Calculated properties

crystal, system, functional, result
transition state of the gas-phase ligand exchange SiH2(CH3)(N(CH3)2) + Al(CH3)3 → SiH(CH3)2(N(CH3)2) + AlH(CH3)2, reaction path with 2S+1 = 1, ωB97X-D3(BJ), Al-H distance (forming bond) 1.68 Å; Al-H Mayer bond order (forming bond) 0.42
the gas-phase ligand exchange RuCl4 + AlH(CH3)2 → RuHCl3 + Al(CH3)2Cl, -, ωB97X-D3(BJ), Al-H distance (reacting bond in the second reactant) 1.59 Å; Al-H Mayer bond order (reacting bond in the second reactant) 0.94; Hirshfeld charge on the Al in the second reactant 0.55 e